{"compound": "CrCoPt2", "space_group": "P4/mmm", "system": "neutral Pt-on-Cr antisite, 32-atom cell", "method": "PBEsol+DMFT", "largest long-lived d-shell local moment in the paramagnetic state [Bohr magnetons]": 3.049, "max. d-shell μ_inst [Bohr magnetons]": 3.435}
{"compound": "hexagonal MoSTe", "space_group": "P-6m2", "system": "bromine-for-tellurium substitution, 1 out of 8", "method": "PBEsol+DMFT", "largest long-lived d-shell local moment in the paramagnetic state [Bohr magnetons]": 0.117, "max. d-shell μ_inst [Bohr magnetons]": 1.777}
{"compound": "VTeSe4", "space_group": "C2/m", "method": "PBEsol+DMFT", "largest long-lived d-shell local moment in the paramagnetic state [Bohr magnetons]": 1.507, "max. d-shell μ_inst [Bohr magnetons]": 2.216}
{"compound": "GaTi2C MAX phase", "method": "PBEsol+DMFT", "largest long-lived d-shell local moment in the paramagnetic state [Bohr magnetons]": 0.005, "max. d-shell μ_inst [Bohr magnetons]": 1.549}
{"compound": "antiperovskite Cr3GaN", "space_group": "Pm-3m", "system": "O substituting for N, 1 in 8", "method": "PBEsol+DMFT", "largest long-lived d-shell local moment in the paramagnetic state [Bohr magnetons]": 0.777, "max. d-shell μ_inst [Bohr magnetons]": 2.174}
{"compound": "cubic V2Si2O7", "space_group": "Fd-3m", "method": "PBEsol+DMFT", "largest long-lived d-shell local moment in the paramagnetic state [Bohr magnetons]": 1.981, "max. d-shell μ_inst [Bohr magnetons]": 2.158}
{"compound": "monoclinic Co3Cs2S4", "space_group": "C2/m", "system": "rubidium-for-cesium substitution, 1 out of 8", "method": "PBEsol+DMFT", "largest long-lived d-shell local moment in the paramagnetic state [Bohr magnetons]": 2.807, "max. d-shell μ_inst [Bohr magnetons]": 2.845}
{"compound": "cubic Laves phase Co2Ta", "system": "titanium-for-cobalt substitution, with 6.25% titanium", "method": "PBEsol+DMFT", "largest long-lived d-shell local moment in the paramagnetic state [Bohr magnetons]": 0.290, "max. d-shell μ_inst [Bohr magnetons]": 1.607}
{"compound": "cubic FeBe4Si", "space_group": "F-43m", "system": "rhenium-for-iron substitution, 1 out of 8", "method": "PBEsol+DMFT", "largest long-lived d-shell local moment in the paramagnetic state [Bohr magnetons]": 0.114, "max. d-shell μ_inst [Bohr magnetons]": 1.579}
{"compound": "Cr23C6", "space_group": "Fm-3m", "system": "Mg substituting for Cr (4-fold site), 1 in 23", "method": "PBEsol+DMFT", "largest long-lived d-shell local moment in the paramagnetic state [Bohr magnetons]": 0.648, "max. d-shell μ_inst [Bohr magnetons]": 2.166}
{"compound": "cubic InCoMn2", "space_group": "F-43m", "method": "PBEsol+DMFT", "largest long-lived d-shell local moment in the paramagnetic state [Bohr magnetons]": 3.274, "max. d-shell μ_inst [Bohr magnetons]": 3.494}
{"compound": "tetragonal PdMoTa2", "space_group": "P4/mmm", "method": "PBEsol+DMFT", "largest long-lived d-shell local moment in the paramagnetic state [Bohr magnetons]": 0.032, "max. d-shell μ_inst [Bohr magnetons]": 1.670, "QP mass enhancement": 1.022}
{"compound": "trigonal NiRh2", "space_group": "P-3m1", "system": "(10-10) facet, 4.6 Å thick film", "method": "PBEsol+DMFT", "largest long-lived d-shell local moment in the paramagnetic state [Bohr magnetons]": 0.554, "max. d-shell μ_inst [Bohr magnetons]": 1.336, "QP mass enhancement": 1.781}
{"compound": "ScFeCo2Sb2", "space_group": "Pmn21", "system": "(100) surface, 8.3 Å film", "method": "PBEsol+DMFT", "largest long-lived d-shell local moment in the paramagnetic state [Bohr magnetons]": 2.417, "max. d-shell μ_inst [Bohr magnetons]": 2.670}
{"compound": "trigonal SnV2O6", "space_group": "P-31m", "method": "PBEsol+DMFT", "largest long-lived d-shell local moment in the paramagnetic state [Bohr magnetons]": 0.729, "max. d-shell μ_inst [Bohr magnetons]": 1.558, "QP mass enhancement": 2.284}
{"compound": "tetragonal Rh4FeMg2Ge", "space_group": "P4/mmm", "method": "PBEsol+DMFT", "largest long-lived d-shell local moment in the paramagnetic state [Bohr magnetons]": 3.046, "max. d-shell μ_inst [Bohr magnetons]": 3.161}
{"compound": "tetragonal FeHgC4N4S4", "space_group": "I-4", "method": "PBEsol+DMFT", "largest long-lived d-shell local moment in the paramagnetic state [Bohr magnetons]": 3.717, "max. d-shell μ_inst [Bohr magnetons]": 3.766}
{"compound": "ilmenite NbLiO3", "method": "PBEsol+DMFT", "largest long-lived d-shell local moment in the paramagnetic state [Bohr magnetons]": 0.000, "max. d-shell μ_inst [Bohr magnetons]": 1.366}
{"compound": "rutile-type RuO2", "method": "PBEsol+DMFT", "largest long-lived d-shell local moment in the paramagnetic state [Bohr magnetons]": 0.669, "max. d-shell μ_inst [Bohr magnetons]": 1.668}
{"compound": "trigonal SnFe2Sr3O9", "space_group": "P-3", "system": "neutral strontium monovacancy (site 1 of 2), 45-atom supercell", "method": "PBEsol+DMFT", "largest long-lived d-shell local moment in the paramagnetic state [Bohr magnetons]": 3.542, "max. d-shell μ_inst [Bohr magnetons]": 3.733}
{"compound": "tetragonal PtCoIr2", "space_group": "P4mm", "method": "PBEsol+DMFT", "largest long-lived d-shell local moment in the paramagnetic state [Bohr magnetons]": 0.695, "max. d-shell μ_inst [Bohr magnetons]": 1.620, "QP mass enhancement": 1.606}
{"compound": "hexagonal CoTa", "space_group": "P63/mmc", "system": "(10-10) facet, 4.3 Å thick film", "method": "PBEsol+DMFT", "largest long-lived d-shell local moment in the paramagnetic state [Bohr magnetons]": 0.558, "max. d-shell μ_inst [Bohr magnetons]": 1.544, "QP mass enhancement": 1.477}
{"compound": "Fe3Al", "space_group": "Fm-3m", "system": "Zn substituting for Fe (next to 8 Fe), 1 in 24", "method": "PBEsol+DMFT", "largest long-lived d-shell local moment in the paramagnetic state [Bohr magnetons]": 2.330, "max. d-shell μ_inst [Bohr magnetons]": 2.620}
{"compound": "hexagonal Ru3Sc3BP2", "space_group": "P-62m", "method": "PBEsol+DMFT", "largest long-lived d-shell local moment in the paramagnetic state [Bohr magnetons]": 0.043, "max. d-shell μ_inst [Bohr magnetons]": 1.472}